First-principles data

HfRuGa2 (space group P21/m) was studied in DFT-r2SCAN, where its resistivity times mean free path along worst axis equals 30.7 ×10⁻¹⁶ Ω m².

Within DFT-r2SCAN, NiCu3 (space group Pmmn) is found to have a resistivity times mean free path along worst axis of 10.3 ×10⁻¹⁶ Ω m².

SrRh2GeAs (space group I4mm) was studied in DFT-r2SCAN, where its resistivity times mean free path along worst axis equals 18.7 ×10⁻¹⁶ Ω m².

Within DFT-r2SCAN, YCuAg (space group C2/m) is found to have a resistivity times mean free path along worst axis of 24.9 ×10⁻¹⁶ Ω m².